DFT results

reaction HBr* + O* → OH* + Br* on Mo/Si-terminated tetragonal MoSi₂(110) by optB88-vdW//rev-vdW-DF2 (remark: the same calculation in rev-vdW-DF2 missed its lab check) => activation barrier from the separately adsorbed reactants 0.22 eV